Computed values

* CsLiHfSe3 (P21/m): r2SCAN+rVV10 enthalpy of formation -1.57 eV/atom
* ZrMo2Al4 (I4/mmm): DFT (r2SCAN) ρλ along the worst axis 20.5 ×10⁻¹⁶ Ω m²
* C4H4N2O10V4Zn (Cmcm): r2SCAN+rVV10 dNN(C–H) 1.08 Å, dNN(C–N) 1.33 Å, dNN(V–O) 1.63 Å, dNN(Zn–O) 2.06 Å
* K3Tl3CrBr8 (C2/m): r2SCAN+U+rVV10 dNN(Cr–Br) 2.60 Å, dNN(K–Br) 3.20 Å, dNN(Tl–Br) 3.27 Å